First-principles data

| compound | space group | theory | average Ge nearest-neighbor distance [Å] |
|---|---|---|---|
| Y4Mg6SiGe3 | P1 | r²SCAN | 2.531 |